Compound & Symmetry & System & Functional & Remark & Formation energy [eV atom⁻¹] \\
\hline
Br6TiZn & R-3 & - & DFT-PBEsol & - & -1.12 \\
tantalum(IV) sulfide (TaS2) & - & ultrathin sheet & DFT-PBE & doubtful: it includes the strain energy of another functional's geometry & -1.06 \\
BiLi2O6P & R3 & - & DFT-PBEsol & - & -1.68 \\
Cd3PbSe4 & R3m & - & SevenNet-0 (machine-learned potential) & - & -0.58 \\
ordered Ga0.5Al0.5N & P3m1 & - & WC & doubtful: it includes the strain energy of another functional's geometry & -0.98 \\
Al2HfMgO6 & Pmma & Pmma ordered phase, 67% dissimilar pairs & DFT-PBEsol & doubtful: it includes the strain energy of another functional's geometry & -3.15 \\
ordered AlTe0.25Se0.5S0.25 & P3m1 & - & SevenNet-l3i5+D3(BJ) (machine-learned potential) & - & -0.59 \\
GeMg2O2Te2 & Cm & - & MACE-MPA-0 (machine-learned potential) & - & -1.30 \\